Calculated properties

One impact of a neutral 25 eV He atom on clean W(100) surface (incident along the normal, on a line that passes 1.41 Å from W at the top and 1.74 Å from W at the top, slab at 0 K) was studied in r²SCAN molecular dynamics (remark: not checked against measurements; one trajectory, not a mean), where its kinetic energy of the reflected helium atom equals 20.28 eV, its fraction of incident energy retained by the reflected He equals 81.1 %, its angle of emergence of the backscattered He from the normal equals 41 degrees and its θ$_{scat}$ of reflected He (measured from the incident direction) equals 139 degrees.